DFT results

We ran PBE on a (001) film of MoAs (about 10 Å thick, with Fe for the outermost Mo) and found that its magnetic moment per atom is 0.4 μB per atom.